When MgCoB [P4/nmm] is calculated with MACE-MPA-0 (machine-learned potential), the bulk elastic modulus is 87 GPa.
When Cs4KCuBi2 [R-3m] is calculated with PET-OMat-S (machine-learned potential), the bulk elastic modulus is 11 GPa.
When SrCaS2 [I4_1/amd] is calculated with PBEsol, the bulk elastic modulus is 57 GPa.
We ran HSE06 on Sr2Ni4Mg3Zn3 [Cmmm] and found that its bulk elastic modulus is 62 GPa.
When Mn3Al2B2 [Cmmm] is calculated with PET-OMat-S (machine-learned potential), the bulk elastic modulus is 149 GPa.
When CaLa5 [P4/mmm] is calculated with PBEsol, the bulk elastic modulus is 25 GPa.
We ran PBEsol on YMn3AlGa3O12 [R-3] (remark: not the ground state) and found that its bulk elastic modulus is 215 GPa.
We ran SevenNet-0 (machine-learned potential) on Mo4WAl [C2/m] and found that its bulk elastic modulus is 220 GPa.
We ran PBEsol on Nb4Fe2NiPtSn4 [I-4] and found that its bulk elastic modulus is 170 GPa.
We ran SevenNet-0 (machine-learned potential) on CaZnCl4 [I4_1/a] and found that its bulk elastic modulus is 34 GPa.
We ran HSE06 on Ti2NbP [Cmcm] and found that its bulk elastic modulus is 184 GPa.
We ran PET-OMat-S (machine-learned potential) on Cr3Si4 [I4/mmm] and found that its bulk elastic modulus is 197 GPa.